Calculated properties

| formula | symmetry | case | theory | remark | result |
|---|---|---|---|---|---|
| MgCdZnS$_{3}$ | #156 | -1.2% biaxial strain in the (0001) plane | DFT (PBEsol) | - | energy relative to the unstrained structure 2.439 meV/atom; ⟨σ$_{∥}$⟩ (tension positive) -1.338 GPa |
| SrNiCuGa | #160 | - | DFT (r2SCAN) | - | lowest ω$_{opt}$(Γ) (< 0 if imaginary) 67.67 cm⁻¹ |
| GeSiS4 | I-4 | - | PET-OMAD-S (machine-learned potential) | - | G$_{H}$ 18.42 GPa; Hill-averaged Young's modulus 44.94 GPa; stiffness matrix element C11 51.11 GPa; stiffness matrix element C12 4.65 GPa; stiffness matrix element C13 22.06 GPa; stiffness matrix element C33 41.82 GPa |
| PtIrCu$_{2}$ | #225 | on the lattice of PtAgCu2 | PBEsol+SOC | doubtful | magnetic moment per atom 0.0 Bohr magnetons per atom |
| Ba$_{2}$CaTe$_{3}$ | #164 | - | hybrid DFT (HSE06) | - | electron effective mass m* 0.37 mₑ |
| FeCo$_{2}$AlC | #123 | -2% biaxial strain in the (100) plane | DFT (r2SCAN) | - | electronic density of states near the Fermi level (within about 0.2 eV) 0.396 states/eV per atom; spin polarization ratio near the Fermi energy -10.71 %; highest spin moment of any atom 1.973 Bohr magnetons; energy relative to the unstrained structure 12.86 meV/atom; ⟨σ$_{∥}$⟩ (tension positive) -10.35 GPa |
| Al$_{3}$Ge | #221 | - | vdW-DF2 | - | formation enthalpy 0.2 eV atom⁻¹ |
| Sr$_{6}$SnPbNF | #216 | - | hybrid DFT (HSE06) | - | calculated lowest direct band-gap energy E$_{dir}$ 0.343 eV |